We ran HSE06 on r²SCAN geometries on an O atom (bonded to 1 In and 2 Ga at 1.86 to 2.10 Å) in amorphous In-Ga oxide (In:Ga = 1:5) (defect-free, quenched sample 1) (remark: such values missed their lab check; a learned potential made the glass) and found that its C_Q (e²qQ/h) of ¹⁷O is 6.88 MHz.